Simulation summary

When high-pressure delta-V$_2$O$_5$ is calculated with r2SCAN + spin-orbit coupling, the intrinsic thermopower along the most conductive direction at 900 K is -650 μV K⁻¹, the thermopower S at 900 K (undoped, direction of second-highest electrical conductivity) is 124 μV K⁻¹ and the intrinsic Seebeck coefficient along the least conductive principal axis at 900 K is 318 μV K⁻¹.
We ran r2SCAN+rVV10 on Nb3SeI3Br4 in P3m1 (at 600 K) and found that its lattice heat conductivity is 1.4 W/(m K), its monoisotopic lattice thermal conductivity is 1.4 W/(m K), its lattice thermal conductivity κ$_L$ for 100 nm grains is 1.1 W/(m K), its lattice thermal diffusivity is 0.99 mm²/s, its constant-volume volumetric heat capacity ρc_v is 1.45 MJ/(m³ K) and its heat-capacity-weighted anharmonic phonon linewidth as a percentage of frequency is 2.2.